Simulation summary

Compound & Space group & Case & Functional & Remark & Result \\
\hline
thermal ALD of CoSi2 on Co/Si-terminated CoSi2(110) from Co(EtCp)2, then SiHCl3, then H2 & - & doses: 10 Pa for 2 s then 100 Pa for 10 s then 100 Pa for 10 s, with 5 s purges & a mean-field microkinetic model on r²SCAN+rVV10//rev-vdW-DF2 (worse than guessing on published processes) & this model missed its lab check; growth from the precursor alone may be false; the model has no sink for the precursor's carbon, so any that stays limits growth; some by-products' volatility is assumed; no growth of CoSi2; that may be false, as this functional puts deposition too far uphill; not yet steady & net GPC (Co, 200 °C) 0.029 atoms/nm²; net GPC (Si, 200 °C) 0.014 atoms/nm² \\
gaseous Fe(allyl)2 & - & name: bis(allyl)iron & G0W0@ωB97X-D3(BJ)//ωB97X-D3(BJ) & not checked against measurements & electron binding energy of occupied level 13, numbered downward from the highest with degenerate levels taken together 13.1 eV; electron binding energy of occupied level 14, numbered downward from the highest with degenerate levels taken together 13.2 eV; electron binding energy of occupied level 15, numbered downward from the highest with degenerate levels taken together 13.4 eV; electron binding energy of occupied level 16, numbered downward from the highest with degenerate levels taken together 13.5 eV; electron binding energy of occupied level 17, numbered downward from the highest with degenerate levels taken together 14.5 eV; electron binding energy of occupied level 18, numbered downward from the highest with degenerate levels taken together 16.1 eV \\
Ta & Im$\bar{3}$m & bound vacancy–nitrogen pair, vacancies in thermal equilibrium, NH$_{3}$ and H$_{2}$ partial pressures of 1 bar each, neglecting compound formation & RPBE on rescaled r²SCAN geometries & not checked against measurements & log₁₀ solubility of N (N/host atomic ratio) at 100 °C -9.7; log₁₀ solubility of N (N/host atomic ratio) at 400 °C -4.2 \\
the reaction Si3H8* → SiH3SiHSiH3* + H* on Ru/Si-terminated CsCl-type RuSi(110) precovered with 7.2 Cl per nm² & - & 0.97 nm² cell & rev-vdW-DF2 & this method missed its lab check on clean surfaces' barriers; the surface itself rearranges; the layer rearranges into a higher form than its reference, and a lower one may exist; it may split as it lands; the barrier may be too high, as the path starts above the reactants' lowest state & E$_{a}$ from the adsorbed reactant 0.96 eV \\
Si-Ge bond oxidation intermediate of Si(OH)$_{3}$-Ge(GeH$_{3}$)$_{3}$ (cluster model of SiGe) with H$_{2}$O$_{2}$ in aqueous solution & - & 3 further explicit waters, etchant at 1 mol/L, multistep oxidation; at this point: adduct & B3LYP-D4/C-PCM & - & Si–Ge distance to the leaving group 2.427 angstrom \\
Zn_4 on W(110)-(2×1)-O (0.5 ML, threefold hollow sites) & - & adsorption only, no surface reaction & DFT (PBEsol) & the same calculation in r2SCAN+rVV10 missed its lab check; a larger cell may hold a lower, longer shape; the flat form isn't level & energy difference between heaped or upright and flat-lying structures (former minus latter) 0.34 eV \\
amorphous In-Ga-Zn oxide (In:Ga:Zn = 1:4:1) & - & O atom (neighbours Ga at 1.85 Å (which has 4 O), In at 2.06 Å (4 O), Zn at 2.06 Å (4 O); 3.37 Å from the defect) at an O vacancy (charge +2; the missing O was bonded to 1 In, 1 Ga and 1 Zn; nearest metals Ga at 2.0 Å, Zn at 2.3 Å, In at 2.8 Å, Ga at 3.1 Å and Zn at 3.1 Å) & LAK with a full core hole on r²SCAN geometries & such values missed their lab check; a learned potential made the glass; includes a lasting rearrangement of the glass & oxygen K-edge absorption threshold shift ΔE relative to the same atom in the absence of the defect -0.05 eV; defect-induced shift of the same atom's O K-edge absorption centroid -0.42 eV \\
AlInP$_{2}$ & P$\bar{4}$m2 & B interstitial & G₀W₀@r²SCAN + r²SCAN relaxation energies & a lower state may be missing; not converged with the cell's size; not checked against measurements & (3+/1+) defect level above the top of the valence band 0.52 eV; (1+/0) defect level above the top of the valence band 1.64 eV; (0/1−) defect level above the top of the valence band 1.85 eV \\